Computed values

Ti2Cr (space group I4/mmm) by r²SCAN → volume 15.1 Å3/atom
Mn2Fe2Co (space group Cm) by r²SCAN → theoretical electronic band gap 0.00 eV
PdAu4In (space group C2/m), (100) slab, 4.3 Å slab by PBEsol (remark: doubtful) → density of states within about 0.2 eV of the Fermi energy 0.343 states/eV per atom
Ag2SiSe3 (space group P21/c), (010) surface, 10.3 Å film by HSE06 → theoretical electronic band gap 2.47 eV
orthorhombic SiS2 (space group Ibam), Ru substituting for Si, 1 in 16 by HSE06 → theoretical widest band gap in the vicinity of the Fermi level 1.876 eV, theoretical energy of the lowest unoccupied state relative to the highest occupied state 1.876 eV, total spin magnetic moment of the cell 2 μ_B, highest spin magnetic moment among all atomic sites 1.254 μ_B
Ir2PtNiAl4 (space group P4mm) by PBEsol → bulk modulus B0 215 GPa
FeGaAl (space group I4mm), Al_{Fe}× defect, supercell of 27 atoms by PBEsol+DMFT → largest long-lived d-shell local moment in the paramagnetic state 0.395 μ_B, largest unscreened (instantaneous) d-shell local moment 1.665 μ_B
CrFeNi6 (space group P4/mmm), Fe_{Cr}× defect, supercell of 32 atoms by PBEsol → density of states within about 0.4 eV of the Fermi energy 1.071 states/eV per atom, degree of spin polarisation around EF -6.25 %, total spin magnetic moment of the cell 29.64 μ_B, highest spin magnetic moment among all atomic sites 2.952 μ_B
BaMgO2 (space group Pnma), (001) slab, 12.0 Å slab by sX-LDA → E_vac − E_CBM 1.91 eV
Mg4SeSTe2 (space group I-4) by SCAN+rVV10 → electron effective mass 0.22 m₀
Sc4AgIn2Ga (space group R-3m), (10-10) slab, 7.0 Å slab by HSE06 (remark: doubtful: it includes the strain energy of another functional's geometry) → E_surf 1.24 J m⁻²
NbCoTe2 (space group Cmce), freestanding sheet, 1 layer thick by HISS → work function Φ 4.91 eV
wurtzite BeO (space group P63mc), Co_{Be} defect, site fraction 1/36 by r²SCAN → total spin magnetic moment of the cell 3 μ_B, highest spin magnetic moment among all atomic sites 2.419 μ_B
SrYZn2Ga2 (space group P-3m1), (11-20) surface, 8.9 Å film by r²SCAN+SOC (remark: doubtful: it includes the strain energy of another functional's geometry) → E_surf 1.22 J m⁻²
GdCo4B (space group P6/mmm), V_{Co}× defect (6-fold site), supercell of 36 atoms by PBEsol → density of states within about 0.4 eV of the Fermi energy 1.186 states/eV per atom, degree of spin polarisation around EF -42.26 %, highest spin magnetic moment among all atomic sites 6.883 μ_B
Fe12CoNiPt2 (space group I4/mmm) by LDA → density of states within about 0.4 eV of the Fermi energy 0.918 states/eV per atom, degree of spin polarisation around EF -49.65 %, highest spin magnetic moment among all atomic sites 2.730 μ_B
Ba3Nb4O12 (space group Im-3m), K substituting for Ba, 1 in 6 by r²SCAN → density of states within about 0.4 eV of the Fermi energy 0.162 states/eV per atom
Ti5Ga2N3 (space group R-3m), neutral Ti vacancy (site 3 of 3), 40-atom cell, from the pure elements by r²SCAN → defect formation energy 3.00 eV
LaSc2Al2 (space group P4/mbm), (100) slab, 8.5 Å slab by r²SCAN → work function Φ 3.98 eV
Hf3Ru2Ir (space group P4/mmm) by PBEsol (remark: without LO-TO splitting) → highest optical phonon frequency at Γ 202 1/cm
alpha-SrTa2O6, Re_{Ta} defect, site fraction 1/8 by DSH → theoretical energy of the lowest unoccupied state relative to the highest occupied state 2.718 eV, total spin magnetic moment of the cell 2 μ_B
YPo (space group Fm-3m), Bi substituting for Po, 6.25% Bi by r²SCAN → lattice parameter a 6.338 Å, average distance from the dopant site to its 6 nearest neighbors 3.085 Å, per-atom volume change ΔV/V0 0.059 %
ScHf5N5 (space group P-1), C_{N} defect (site 2 of 3), site fraction 1/15 by vdW-DF-cx → density of states within about 0.4 eV of the Fermi energy 0.315 states/eV per atom
UPt (space group Cmcm), (001) slab, 6.0 Å slab by PBEsol → density of states within about 0.2 eV of the Fermi energy 2.752 states/eV per atom, degree of spin polarisation around EF 46.01 %, highest spin magnetic moment among all atomic sites 1.508 μ_B
Rb4Al2InGa3 (space group Cm) by HSE06 → mass per unit volume 3.727 g/cm³, mean nearest-neighbour distance 3.011 Å, lattice parameter a 9.073 Å, b 15.57 Å, length of lattice vector c 6.339 Å, conventional unit cell angle β 134.3 deg
Hf6GaBi2 (space group P-62m) by HSE06 → volume 22.0 Å3/atom
HfTi2Al2 (space group P4/mbm), (100) surface, 7.4 Å film by r²SCAN → mean nearest-neighbour distance 2.696 Å, distance between the top and bottom atomic planes of the slab 6.098 Å, shortest interatomic distance 2.611 Å
Na3Sr2CaSb2Bi (space group Amm2) by AM05 → electron effective mass 0.10 m₀
Ti5Nb (space group Amm2), (010) slab, 4.9 Å slab by r²SCAN+D3(BJ)-ATM → density of states within about 0.2 eV of the Fermi energy 1.590 states/eV per atom
Y9Al3N2 (space group P-3m1), neutral Al-on-Y antisite (13-fold site), 28-atom cell by PBEsol → density of states within about 0.4 eV of the Fermi energy 0.636 states/eV per atom
Zr2NbAg, (110) film, about 7 Å thick, with Cd for the outermost Ag by HSE12s → density of states within about 0.2 eV of the Fermi energy 0.994 states/eV per atom
CoAg (space group P-3m1), Cd_{Ag} defect (site 3 of 3), 4.17% Cd doping by PBEsol → density of states within about 0.4 eV of the Fermi energy 0.836 states/eV per atom, degree of spin polarisation around EF -56.91 %, total spin magnetic moment of the cell 38.42 μ_B, highest spin magnetic moment among all atomic sites 1.721 μ_B